Simulation summary

Compound & Symmetry & System & Functional & Static dielectric constant \\
\hline
InSc$_{3}$Cd$_{2}$O$_{8}$ & R$\bar{3}$m, #166 & -1.2% isotropic strain within the (0001) plane & DFT (PBEsol) & 14 \\